{"compound": "interstitial C near the interfaces of SiO₂ on 4H-SiC(0001) and (000-1)", "system": "3.3 Å into the amorphous SiO2 from interface 1, the Si face, (0001), of 4H-SiC against SiO2, bonded to 1 O + 1 Si at charge +2, bonded to 1 O + 2 Si at charge -2", "method": "HSE06", "remark": "one site in one model; includes a wider rearrangement of the stack; this method missed its lab check; includes rebonding", "vertical charge transition level (charge +2 to +1) above the valence-band maximum of 4H-SiC [eV]": 2.75, "Franck-Condon shift in the final state of the +2 → +1 charge transition [eV]": 2.46, "mass-weighted structural difference between the equilibrium geometries in charge states +2 and +1 [amu^½ Å]": 18.1}
{"compound": "BN", "space_group": "F-43m", "system": "interstitial As, charge -1, no free-carrier scattering, 1e20 defects/cm³, 300 K, relaxation-time approximation", "method": "HSE06 (partly with r2SCAN force constants) + T-matrix and Boltzmann transport", "remark": "the same calculation in r2SCAN missed its lab check on dopants that give free carriers; the defect's scattering is probably a little low; from a small supercell, whose images affect the defect strongly", "phonon frequency at 50% thermal conductivity accumulation [THz]": 5.2, "phonon MFP Λ at κ_cum/κ_L = 50% [nm]": 350}